At the r2SCAN ΔSCF on r2SCAN+rVV10 geometries level, an N atom (bonded to H and 2 C, and to Si of the surface) of intact adsorbed HNMe2 on a-SiO2 (4.1 F/nm²) (coverage 0.69 × 10¹⁴ cm⁻²) (remark: not checked against measurements; one small patch, and a learned potential made the glass; the surface is metastable, as it has a lower form) shows a N 1s core-level shift relative to N bonded to H and 2 C in gas-phase HNMe2 of 2.08 eV, an initial-state part of the N 1s shift (relative to N bonded to H and 2 C in gaseous HNMe2) of 3.18 eV and a final-state (screening) part of the N 1s shift (relative to N bonded to H and 2 C in gaseous HNMe2) of -1.10 eV.